First-principles data

r2SCAN run on amorphous InGaZnO₄ (a-InGaZnO₄), Ga atom (bonded to 5 O; 3.78 Å from the defect) at an O vacancy holding two H (charge +2; as one H on metal and a hydroxyl; the missing O was bonded to 2 In and 1 Ga; nearest metals Ga at 1.8 Å, In at 2.1 Å, In at 3.0 Å, Ga at 3.7 Å and Ga at 3.7 Å) (remark: such values missed their lab check; a learned potential made the glass) finished: NQCC C_Q for Ga-71 = 16.5 MHz, electric-field-gradient (EFG) asymmetry η = 0.17
r2SCAN with semicore states run on gallium zinc oxide (amorphous, 5 Ga per 1 Zn), Ga atom (bonded to 4 O at 1.82 to 1.97 Å), defect-free, quenched sample 1 (remark: such values missed their lab check; a learned potential made the glass) finished: NQCC C_Q for Ga-71 = 23.1 MHz